Formula	Case	Method	Remark	Result
amorphous In-Ga-Zn oxide (In:Ga:Zn = 1:3:2)	Zn atom (neighbours O at 1.93, 1.97, 2.02 and 2.31 Å; nearest metal Ga at 2.87 Å; 1.96 Å from the defect) at an O vacancy (charge +1; the missing O was bonded to 2 Ga and 1 Zn; nearest metals Ga at 1.7 Å, Ga at 1.8 Å, Zn at 2.0 Å, Ga at 2.7 Å and Zn at 3.4 Å)	LAK on r2SCAN geometries	a learned potential made the glass; this form is never the stable one in HSE06	atomic s spin population ρ_s in the PAW sphere 0.007 electrons; p-electron spin moment of the atom within its PAW sphere 0.029 electrons; atomic d spin population ρ_d within the PAW radius 0.019 electrons
gaseous CH3OH	10 Pa in 100 Pa of N2	unimolecular rate theory on ωB97M-V//PBE0-D3(BJ)	this method missed its lab check on main-group rates	lg(k_upper / s⁻¹) at 100 °C, one-step unimolecular decomposition, sum over channels -38.3; lg(k_upper / s⁻¹) at 200 °C, one-step unimolecular decomposition, sum over channels -27.2; lg(k_upper / s⁻¹) at 300 °C, one-step unimolecular decomposition, sum over channels -20.0; lg(k_upper / s⁻¹) at 400 °C, one-step unimolecular decomposition, sum over channels -15.0